Simulation summary

Crystal	Space group	Theory	Remark	E_form [eV/atom]	observed
CuTlSeS	No. 81	r2SCAN meta-GGA	-	-0.31	-
MgPb3S4	C2/m	DFT-LDA	doubtful: it includes the strain energy of another functional's geometry	-0.80	-
CuAsO4	No. 12	rev-vdW-DF2	-	-0.93	-
copper indium telluride	No. 31	HSE06 hybrid DFT	doubtful: it includes the strain energy of another functional's geometry	-0.37	CuInTe2 (I-42d): formation enthalpy -107.1 kJ/mol, or -0.2775 eV/atom
Hf2MnNi2	Immm	MACE-MPA-0 (machine-learned potential)	-	-0.35	-
In5AlAs3Sb3	No. 38	AM05	doubtful: it includes the strain energy of another functional's geometry	0.01	-
BAl6As6Sb	No. 160	MS-B86bl	doubtful: it includes the strain energy of another functional's geometry	-0.29	-
RbKGeF6	No. 149	PET-MAD-S 1.6 (machine-learned potential)	-	-2.97	-
calcium tin oxide (Ca3SnO5)	No. 140	DFT (PBEsol)	-	-2.37	-
C18H12N2S2	No. 5	MACE-MPA-0+D3(BJ) (machine-learned potential)	-	-0.03	-
lead selenide (Pb2Se3)	No. 166	RPA@r2SCAN	-	-0.28	-
Na2AgAuTe2	Amm2	HSE06 hybrid DFT	doubtful: it includes the strain energy of another functional's geometry	-0.62	-